The reaction AlMe3 → AlMe2* + Me* (dissociative adsorption) on clean InAs(110) (1.57 nm² cell) was studied in r²SCAN+rVV10, where its new Al-As bond length in the product equals 2.41 angstrom and its new C-In bond length in the product equals 2.17 angstrom.